DFT results

spinel Fe$_{2}$GeO$_{4}$ was studied in PW91, where its magnetic moment per atom equals 1.14 μ_B/atom. the hexagonal FeTe (11$\bar{2}$0) surface [P6$_{3}$/mmc, No. 194] (6.0 Å film) was studied in DFT-PBEsol, where its magnetic moment per atom equals 0.88 μ_B/atom. Within AM05, the CoFe$_{3}$NiPd (010) surface [Amm2, No. 38] (5.5 Å film) is found to have a magnetic moment per atom of 1.90 μ_B/atom. WVGe4 [F222] was studied in DFT (r2SCAN), where its magnetic moment per atom equals 0.17 μ_B/atom. A (001) film of Fe (about 9 Å thick, with Cu for the outermost Fe) was studied in DFT-PBE, where its magnetic moment per atom equals 1.53 μ_B/atom. the hexagonal Cl$_{3}$Gd (0001) surface (6.1 Å film) was studied in DFT-PBEsol, where its magnetic moment per atom equals 1.75 μ_B/atom. Within DFT-PBEsol, the Co$_{5}$Fe$_{2}$ (100) surface [C2/m, No. 12] (4.1 Å film) is found to have a magnetic moment per atom of 2.05 μ_B/atom. Within DFT (r2SCAN), cubic Heusler GaMn$_{3}$ (remark: not the ground state) is found to have a magnetic moment per atom of 1.52 μ_B/atom. When GaMn3 (cubic D0_3, Fm-3m) is measured, the saturation moment per atom is 0.133 μB (film, 300 K, on V-buffered MgO, possible atomic disorder). the B$_{2}$FeNi$_{3}$ (110) surface [Fmm2, No. 42] (7.3 Å film) was studied in DFT-PBE, where its magnetic moment per atom equals 0.46 μ_B/atom. the GaMnSn (100) surface [P4/nmm, No. 129] (4.0 Å film) was studied in DFT (LDA), where its magnetic moment per atom equals 0.94 μ_B/atom. the Pt$_{3}$V (111) surface [Pm$\bar{3}$m, No. 221] (8.9 Å film) was studied in BLYP, where its magnetic moment per atom equals 0.24 μ_B/atom. The (110) surface of B2 NiMn [Pm-3m] (10.1 Å film) was studied in DFT-PBE, where its magnetic moment per atom equals 2.15 μ_B/atom.